First-principles data

Q: What does r2SCAN meta-GGA give for ZrZnCu4 (F-43m)?
A: The ΔE$_f$ is -0.18 eV/atom.

Q: What does PET-OMAD-S (machine-learned potential) give for rhombohedral hafnium palladium nitride (Hf$_2$PdN) (R3m, #160)?
A: The ΔE$_f$ is -1.24 eV/atom.

Task: estimate the OFR2 result for VCrNi8 (P4/m).
Answer: ΔE$_f$ -0.09 eV/atom

Task: estimate the r2SCAN+SOC result for tetragonal lithium silver bromide (Li$_3$AgBr$_4$) (I$\bar{4}$2m, #121).
Answer: ΔE$_f$ -1.50 eV/atom